DFT results

Crystal & System & Theory & Remark & Bader charge of the reacting O atom at the transition state [e] & Bader charge of the reacting Si atom at the transition state [e] \\
\hline
amorphous SiO2 with 4.1 OH per nm² & etch step (*O)SiF3 + Cl2(g) → *OCl + SiClF3(g) (Cl2 breaking the last Si-O back bond; once the site has reacted with 1 HF), at the Si that starts bonded to F at 1.56, F at 1.57, F at 1.58 and O at 1.59 Å, whose 1.59 Å bond breaks, 1.45 nm² cell & r2SCAN+rVV10 & one patch of a glass that a learned potential made; one site of one small amorphous model; the surface is metastable, as it has a lower form; charges from the smooth valence density & -1.43 & 3.24 \\